First-principles data

Crystal  Space group  System  Functional  Defect formation energy [eV]
triclinic CdGa2Se2Te2  P1  neutral F interstitial defect (F_i), 35-atom supercell, elemental reference states  DFT (PBEsol)  -1.65